PBEsol run on KSbSeTe in R3m, No. 160 (remark: doubtful) finished: hole eff. mass (directional harmonic avg.) = 1.089 m_e
r2SCAN run on InGaS3 in P6_1, No. 169, +2% biaxial strain parallel to (0001), zero out-of-plane strain finished: hole eff. mass (directional harmonic avg.) = 2.048 m_e, energy relative to the unstrained structure = 3.509 meV per atom, mean in-plane stress (negative in compression) = 1.260 GPa
r2SCAN+rVV10 run on SnPt2Se6 in C2/m, No. 12, [010] axis strained uniaxially by +1% finished: hole eff. mass (directional harmonic avg.) = 0.459 m_e
GLLB-SC run on InVO4 in I4_1/a, No. 88, shear strain of +1.5% between the [100] and [001] directions (remark: doubtful) finished: hole eff. mass (directional harmonic avg.) = 2.252 m_e
LDA run on ZrTeFI in P1 (remark: doubtful) finished: hole eff. mass (directional harmonic avg.) = 0.671 m_e
r2SCAN run on Pb5CdSeTe5 in P3m1, No. 156 finished: hole eff. mass (directional harmonic avg.) = 0.225 m_e
r2SCAN run on BaLaO6I in P312 finished: hole eff. mass (directional harmonic avg.) = 1.480 m_e
TM run on Zn2SiO4 in I4/mmm finished: hole eff. mass (directional harmonic avg.) = 1.394 m_e
SOGGA run on MgV2S4 in Pnnm, No. 58 finished: hole eff. mass (directional harmonic avg.) = 0.962 m_e
PBEsol run on LiBa2O6Br in Fm-3m, No. 225 (remark: doubtful) finished: hole eff. mass (directional harmonic avg.) = 1.589 m_e
HSE06+D3 run on FeNb2S6 in Cm, No. 8, [010] axis strained uniaxially by +0.8% (remark: doubtful) finished: hole eff. mass (directional harmonic avg.) = 1.999 m_e
HSE06 run on dolomite-type MgCdC2O6 in R-3, No. 148 (remark: doubtful) finished: hole eff. mass (directional harmonic avg.) = 2.735 m_e